monoclinic KAlTe$_2$ [C2/c] by r2SCAN+rVV10 -> wavenumber of the lowest optical phonon at the Γ point -20 cm-1, highest phonon frequency at Γ with the non-analytical term correction 357 cm-1
rhombohedral CaCN$_2$ [R-3m] by r2SCAN+rVV10 -> wavenumber of the lowest optical phonon at the Γ point 253 cm-1, highest phonon frequency at Γ with the non-analytical term correction 2224 cm-1